La2PdZn4Si3 in P-4m2; DFT (r2SCAN); ΔE_f: -0.56 eV atom⁻¹
CsTiAt3 in P63/mmc; r2SCAN+rVV10; ΔE_f: -1.06 eV atom⁻¹
hexagonal samarium manganese germanide SmMn6Ge6 in P6/mmm, #191; DFT (r2SCAN); ΔE_f: -0.27 eV atom⁻¹
MnCu4Zn3 in R-3m; DFT (r2SCAN); ΔE_f: -0.09 eV atom⁻¹
tetragonal Ca-Au-Zn compound Ca5AuZn2 in I4/mcm, #140; DFT (r2SCAN); ΔE_f: -0.36 eV atom⁻¹
Ti6IrIn in Pm-3; DFT (r2SCAN); ΔE_f: -0.36 eV atom⁻¹
orthorhombic magnesium platinum silicide Mg2Pt4Si3 in Cmce, #64; DFT (r2SCAN); ΔE_f: -0.78 eV atom⁻¹
monoclinic C7H8O in P21, #4; r2SCAN+rVV10; ΔE_f: -0.17 eV atom⁻¹
triclinic Cl8Ge2KSc in P-1, #2; r2SCAN+rVV10; ΔE_f: -1.67 eV atom⁻¹
triclinic Y-Fe-Al compound Y3Fe2Al4 in P-1, #2; DFT (r2SCAN); ΔE_f: -0.37 eV atom⁻¹
orthorhombic Ca-Ir-Sn compound CaIrSn2 in Cmcm, #63; DFT (r2SCAN); ΔE_f: -0.63 eV atom⁻¹
hexagonal Ag-Au-Bi compound AgAu4Bi in P6/mmm, #191; DFT (r2SCAN); ΔE_f: 0.07 eV atom⁻¹
tetragonal hafnium niobium iron boride Hf2NbFe5B2 in P4/mbm, #127; DFT (r2SCAN); ΔE_f: -0.25 eV atom⁻¹
CsCl-type HoZn; DFT (r2SCAN); ΔE_f: -0.40 eV atom⁻¹
orthorhombic sodium bismuth rhodium oxide NaBiRhO4 in Imma, #74; DFT (r2SCAN); ΔE_f: -1.19 eV atom⁻¹
orthorhombic lithium indium bromide LiInBr2 in Pnma, #62; r2SCAN+rVV10; ΔE_f: -1.18 eV atom⁻¹
Na4Ac3PuS8 in R-3m; r2SCAN+rVV10; ΔE_f: -2.05 eV atom⁻¹
monoclinic zirconium cobalt nickel arsenide Zr4CoNiAs2 in Pm, #6; DFT (r2SCAN); ΔE_f: -0.88 eV atom⁻¹
orthorhombic Y-Co-Rh compound Y6CoRh in Pmn21, #31; DFT (r2SCAN); ΔE_f: -0.27 eV atom⁻¹
triclinic Ag4NiO6Te in P-1, #2; r2SCAN+U; ΔE_f: -0.77 eV atom⁻¹
Nb5Se8 in C2/m; DFT (r2SCAN); ΔE_f: -0.98 eV atom⁻¹
tetragonal barium hafnium niobium nitride Ba2HfNbN4 in P4mm, #99; DFT (r2SCAN); ΔE_f: -1.35 eV atom⁻¹
hexagonal Mg-Ir-Pt-In compound Mg3Ir2PtIn3 in P-62m, #189; DFT (r2SCAN); ΔE_f: -0.42 eV atom⁻¹
cubic Pu-Rh compound PuRh2 in Fd-3m, #227; DFT (r2SCAN); ΔE_f: -0.62 eV atom⁻¹ [experimental value: formation enthalpy -180 kJ/mol (298 K, Knudsen effusion mass spectrometry)]